Simulation summary

FeGa2Te4 in P-42m, No. 111, (001) biaxial strain, ε = +2% by PBE -> density of states within about 0.4 eV of the Fermi level 0.389 states/eV per atom, largest spin moment on one atom 3.053 μB, energy relative to the unstrained cell 3.528 meV/atom, mean in-plane stress, positive in tension 0.915 GPa
RuCo4Si10 in R-3m, No. 166, under uniaxial strain of +3% in the [0001] direction, other dimensions fixed by LDA -> density of states within about 0.4 eV of the Fermi level 0.383 states/eV per atom
TiTaW2Co12 in Amm2, No. 38, (001) biaxial strain, ε = -1.5% by LDA -> density of states within about 0.4 eV of the Fermi level 0.950 states/eV per atom
SrRuO3 in Pnma, -1% uniaxial strain along [001] by PBEsol -> density of states within about 0.4 eV of the Fermi level 0.832 states/eV per atom, energy relative to the unstrained cell 0.591 meV/atom, uniaxial stress, positive in tension -1.567 GPa
TiNb3O8 in Immm, No. 71, (001) biaxial strain, ε = -3% by RPBE -> density of states within about 0.4 eV of the Fermi level 0.334 states/eV per atom
B3N2Sb in C2/m, No. 12 by PBE+D2 -> density of states within about 0.4 eV of the Fermi level 0.099 states/eV per atom
TaNb3Te8 in P3m1, No. 156 by PBE+rVV10L -> density of states within about 0.4 eV of the Fermi level 0.708 states/eV per atom
IrPt7Si8 in Pm, No. 6, (100) biaxial strain, ε = -1.5% by r²SCAN -> density of states within about 0.4 eV of the Fermi level 0.220 states/eV per atom, energy relative to the unstrained cell 7.430 meV/atom, mean in-plane stress, positive in tension -5.422 GPa
Co3C in Pnma, No. 62, under uniaxial strain of -3.6% in the [100] direction, other dimensions fixed by LDA -> density of states within about 0.4 eV of the Fermi level 1.028 states/eV per atom, spin polarisation near the Fermi level -50.40 %, largest spin moment on one atom 1.034 μB
WMoS2Te2 in Pm, No. 6, uniaxially strained by +0.8% along [010] by vdW-DF-cx -> density of states within about 0.4 eV of the Fermi level 0.323 states/eV per atom
RhTi5Al6 in P4/mmm, No. 123 by r²SCAN -> density of states within about 0.4 eV of the Fermi level 0.726 states/eV per atom
V2WMoTe8 in P3m1, No. 156, (0001) biaxial strain, ε = +0.5% by rev-vdW-DF2 -> density of states within about 0.4 eV of the Fermi level 0.351 states/eV per atom, spin polarisation near the Fermi level -17.83 %, largest spin moment on one atom 0.868 μB, energy relative to the unstrained cell 0.502 meV/atom, mean in-plane stress, positive in tension 0.649 GPa
TiIrO4 in P2_1/c, No. 14, under uniaxial strain of -1.5% in the [001] direction, other dimensions fixed by PBEsol -> density of states within about 0.4 eV of the Fermi level 0.373 states/eV per atom, energy relative to the unstrained cell 2.980 meV/atom, uniaxial stress, positive in tension -5.747 GPa
Ta4WVC6 in P3m1, -3.6% biaxial strain in the (0001) plane by PBEsol -> density of states within about 0.4 eV of the Fermi level 0.369 states/eV per atom
MoTiSe3Te in P2_1/m, No. 11, under uniaxial strain of +1% in the [100] direction, other dimensions fixed by LDA -> density of states within about 0.4 eV of the Fermi level 0.370 states/eV per atom, energy relative to the unstrained cell 1.093 meV/atom, uniaxial stress, positive in tension 1.556 GPa
TiNiIn in Amm2, No. 38 by SCAN -> density of states within about 0.4 eV of the Fermi level 0.720 states/eV per atom, spin polarisation near the Fermi level 13.90 %, largest spin moment on one atom 1.010 μB
VMoSSeTe2 in P3m1, at 0.5 GPa by WC -> density of states within about 0.4 eV of the Fermi level 0.368 states/eV per atom, spin polarisation near the Fermi level -21.60 %, largest spin moment on one atom 0.657 μB
Co3NiSi8 in Pmmm, +1.5% uniaxial strain along [100] by PBEsol -> density of states within about 0.4 eV of the Fermi level 0.279 states/eV per atom
HfVS4 in C2/m, spins alternating (010) planes by PBE+D3(BJ) -> density of states within about 0.4 eV of the Fermi level 0.497 states/eV per atom, largest spin moment on one atom 0.997 μB, energy relative to the ferromagnetic start 8.07 meV per V atom
CoNiSi4 in R-3m, No. 166, (0001) biaxial strain, ε = -2.4% by PBEsol -> density of states within about 0.4 eV of the Fermi level 0.187 states/eV per atom, energy relative to the unstrained cell 17.84 meV/atom, mean in-plane stress, positive in tension -9.359 GPa
MoGeO4 in Cmmm, No. 65 by LDA -> density of states within about 0.4 eV of the Fermi level 0.435 states/eV per atom, largest spin moment on one atom 0.372 μB
Ge3Ta5C5Sn3 in P3m1, No. 156, P = 8 GPa by rev-vdW-DF2 -> density of states within about 0.4 eV of the Fermi level 0.516 states/eV per atom
In3Li5O4 in Cm, No. 8 by PBEsol (remark: doubtful) -> density of states within about 0.4 eV of the Fermi level 0.105 states/eV per atom
BaSr2Nb3O9 in P-3m1, No. 164 by r²SCAN -> density of states within about 0.4 eV of the Fermi level 0.246 states/eV per atom
WMo3O8 in Cmmm, No. 65 by PBEsol -> density of states within about 0.4 eV of the Fermi level 0.310 states/eV per atom
Y2HfNbO7 in Cm by PBE -> density of states within about 0.4 eV of the Fermi level 0.150 states/eV per atom
GePb7C7Sn in P3m1, No. 156 by r²SCAN (remark: doubtful) -> density of states within about 0.4 eV of the Fermi level 0.205 states/eV per atom
Hf5VCN5 in P3m1, No. 156, P = 8 GPa by r²SCAN -> density of states within about 0.4 eV of the Fermi level 0.370 states/eV per atom
Hf6TaNbC8 in C2/m, No. 12, (001)-plane biaxial strain: -4.5%, cell clamped out of plane by rev-vdW-DF2 -> density of states within about 0.4 eV of the Fermi level 0.216 states/eV per atom
MoFeIr2B2 in Pmn2_1, No. 31, (010)-plane biaxial strain: +2%, cell clamped out of plane by PBEsol -> density of states within about 0.4 eV of the Fermi level 0.620 states/eV per atom, spin polarisation near the Fermi level -8.91 %, largest spin moment on one atom 2.317 μB, energy relative to the unstrained cell 17.57 meV/atom, mean in-plane stress, positive in tension 12.26 GPa
Ti3VO8 in C222, No. 21, uniaxially strained by -3% along [100] by r²SCAN (remark: doubtful) -> density of states within about 0.4 eV of the Fermi level 0.148 states/eV per atom, spin polarisation near the Fermi level 95.41 %
RuPtPd4Si6 in I-42m by PBE -> density of states within about 0.4 eV of the Fermi level 0.569 states/eV per atom